DFT results

## α-GeTe (R3m), +1.6% biaxial strain in the (0001) plane, other dimensions held
PBE results
E_strain: 4.118 meV/atom
average in-plane stress (σxx + σyy)/2 (tensile > 0): 1.604 GPa

## orthorhombic intermetallic PdRuFe₄ (#67), (001) in-plane biaxial strain of +1.2%
PBE results
remark: doubtful
E_strain: 3.860 meV/atom